MnCoB2 in Pmc21, (010) surface, 7.9 Å film
functional: PBEsol
surface energy per unit area: 3.42 J/m2

NiSbYb half-Heusler, neutral Sb antisite on the Ni site, 24-atom cell
functional: r²SCAN
remark: 4f moments left out
DOS within ~0.4 eV of E$_{F}$: 0.646 states/eV per atom
total magnetic moment per cell: 0.001 μB
largest atomic spin magnetic moment: 0.000 μB

orthorhombic Ca$_{2}$CuNiSn$_{4}$ (0 1 0) in Amm2, orthorhombic, 8.7 Å film
functional: LDA
work function φ: 3.93 eV

trigonal CrCs$_{2}$I$_{6}$Li in P-3m1, trigonal, Se-on-I substitution, 1 in 18
functional: r²SCAN
remark: doubtful
computed largest energy gap near the Fermi level: 0.731 eV
computed ε(lowest unoccupied) − ε(highest occupied): 0.698 eV

monoclinic gallium monochloride (GaCl) in C2/m, monoclinic, two-dimensional (2D) nanosheet, 2 layers
functional: LDA
electron effective mass m*: 0.52 m₀

monoclinic AlGa$_{2}$Li$_{3}$O$_{6}$ in C2/m, monoclinic
functional: LDA
electron effective mass m*: 0.47 m₀

ε-Ag$_{3}$Sn in Pmmn, orthorhombic
functional: PBEsol
DOS within ~0.4 eV of E$_{F}$: 0.247 states/eV per atom

tetragonal mercury chromium selenide (HgCr$_{2}$Se$_{4}$) in I4$_{1}$/amd, tetragonal, Al-on-Hg substitution, 1 in 4
functional: r²SCAN
substitutional energy: -1.19 eV

A15 Nb3Pt in Pm-3n, Pb substituting for Nb, 4.17% Pb
functional: r²SCAN
unit-cell edge length a: 5.189 Å
average of the 14 shortest interatomic distances from the doping site: 3.063 Å
relative change in mean atomic volume: 1.032 %

Ru2Rh3Pt4 in C2/m, (100) surface, 10.9 Å film
functional: r²SCAN
mean nearest-neighbour distance: 2.627 Å
geometric slab thickness excluding atomic radii: 10.11 Å
shortest interatomic distance: 2.594 Å

orthorhombic AlNO$_{2}$Zn$_{2}$ in Cmc2$_{1}$, orthorhombic, Ga-on-Zn substitution, 1 in 12
functional: r²SCAN
substitutional energy: 0.83 eV

FeB-type TiSi in Pnma, Ag substituting for Ti, 1 in 16
functional: TM
remark: doubtful: it includes the strain energy of another functional's geometry
substitutional energy: 3.43 eV